LiAg2VO4 (I-4, #82) | r²SCAN+rVV10 | density 5.44 g/cc | formation energy with respect to competing phases 11 meV/atom | cohesive energy of the solid 4.73 eV atom⁻¹